Computed values

rhombohedral InGaSbBi (R3m, No. 160), 1/1 SL / PET-MAD-S 1.6 (machine-learned potential) / formation energy -0.11 eV atom⁻¹